compound  case  theory  remark  result
amorphous SiO2 with 4.1 OH/nm²  reaction OH* + toluidine → C7H8N* + H2O (toluidine = p-toluidine), 10 Pa gas pressure, 1.45 nm² cell  transition-state theory on optB88-vdW//r²SCAN+rVV10  r2SCAN+rVV10 missed its lab check on sticking probabilities; one patch of a glass that a learned potential made; the slab has a lower form  log10 of the net rate per site in s⁻¹ at 150 °C, ignoring competing reactions -7.9; log10 of the net rate per site in s⁻¹ at 250 °C, ignoring competing reactions -6.0; log10 of the net rate per site in s⁻¹ at 350 °C, ignoring competing reactions -5.4; log10 of the net rate per site in s⁻¹ at 450 °C, ignoring competing reactions -4.9
amorphous Si3N4 with 4.3×10¹⁴ cm⁻² NH2 and 4.3×10¹⁴ cm⁻² NH  reaction [C6H4N3]* + MoCl5 → Cl* + [C6H4N3]MoCl4 at a full inhibitor layer of benzotriazole (bound by benzotriazole + NH2* → C6H4N3* + NH3; 3.4 per nm²), less one molecule per cell,, 10 Pa gas pressure, 1.16 nm² cell  transition-state theory on optB88-vdW//r²SCAN+rVV10  not checked against measurements; its edge-sharing tetrahedra may be unusually reactive; one patch of a glass that a learned potential made; the slab has a lower form; with estimated vibrations  log10 of the net rate per site in s⁻¹ at 250 °C, ignoring competing reactions 1.4; log10 of the net rate per site in s⁻¹ at 400 °C, ignoring competing reactions 0.8; log10 of the net rate per site in s⁻¹ at 550 °C, ignoring competing reactions 0.3
clean tungsten (110) surface  reaction Mo(NMe2)4 → C8H23MoN4* + H* (by C-H scission; Mo(NMe2)4 = tetrakis(dimethylamido)molybdenum) at a full inhibitor layer of butanethiol (bound by BuSH → C4H9* + S* + ½ H2; 2.7 per nm²), 10 Pa gas pressure, 1.48 nm² cell  transition-state theory on rev-vdW-DF2//r²SCAN+rVV10  not checked against measurements; assumes that the H is carried off; with estimated vibrations  log10 of the net rate per site in s⁻¹ at 150 °C, ignoring competing reactions -10.9; log10 of the net rate per site in s⁻¹ at 250 °C, ignoring competing reactions -10.0; log10 of the net rate per site in s⁻¹ at 350 °C, ignoring competing reactions -9.4
amorphous Al2O3 with 7.2 OH/nm²  reaction Hf(NO3)4 → Hf(NO3)3* + NO3*, 10 Pa gas pressure, 1.11 nm² cell  transition-state theory on r²SCAN+rVV10  this method missed its lab check on sticking probabilities; a lower path may exist; includes a surface proton's move; one patch of a glass that a learned potential made; other bonds change too; the product can fall back, so it assumes a further step that takes 1 s; the slab has a lower form; with estimated vibrations  log10 of the net rate per site in s⁻¹ at 150 °C, ignoring competing reactions -8.2; log10 of the net rate per site in s⁻¹ at 250 °C, ignoring competing reactions -4.7; log10 of the net rate per site in s⁻¹ at 350 °C, ignoring competing reactions -3.9; log10 of the net rate per site in s⁻¹ at 450 °C, ignoring competing reactions -3.9